Simulation summary

Crystal & Symmetry & Case & Functional & Remark & Electron effective mass [m_e] \\
\hline
Ge$_{2}$H$_{2}$Cl$_{4}$ & No. 14 & - & HSE06+D3(BJ) & - & 1.97 \\
C$_{8}$H$_{10}$N$_{2}$ & No. 14 & under 8 GPa & r2SCAN+D3(BJ) & doubtful & 1.29 \\
Cd$_{6}$MgZnS$_{6}$Se$_{2}$ & No. 42 & +2.4% biaxial strain parallel to (010) & r2SCAN & - & 0.16 \\
K$_{4}$AuCuAsP & No. 8 & under 2 GPa & r2SCAN & - & 0.33 \\
InAl$_{3}$As$_{3}$Bi & No. 38 & - & HSE06 & - & 0.09 \\
ZrSnS2Se2 & P3m1 & +1.2% biaxial strain in the (0001) plane & LDA & - & 0.42 \\
GeO$_{2}$ & No. 12 & +1% [001] uniaxial strain, lateral dimensions fixed & r2SCAN & - & 0.52 \\
C$_{2}$H$_{6}$Cl$_{5}$SeTa & No. 36 & under 1 GPa & HSE06+D3 & doubtful & 4.19 \\